DFT (r2SCAN) predicts that an In atom (bonded to 6 O; 3.30 Å from the defect) at interstitial H (charge -1; as H on metal; nearest metals Zn at 1.7 Å, Ga at 1.9 Å, In at 3.0 Å, In at 3.3 Å and Zn at 3.4 Å) in InGaZnO4 in the amorphous state (remark: such values missed their lab check, which had only other elements; a learned potential made the glass; usually not the lowest form at this charge) has a ¹¹⁵In quadrupolar coupling constant C_Q of -203 MHz and an EFG tensor asymmetry of 0.14.